When CrB-type ScSi (Cmcm) is calculated with r2SCAN+rVV10, the E_form is -0.89 eV per atom.
When trigonal Cs2F6Zr (P-3m1) is calculated with r2SCAN meta-GGA, the E_form is -3.69 eV per atom.
When monoclinic CsCuO3Te (C2/m) is calculated with r2SCAN meta-GGA, the E_form is -1.17 eV per atom.
When hexagonal CsS3Ta (P63/mmc) is calculated with r2SCAN meta-GGA, the E_form is -1.33 eV per atom.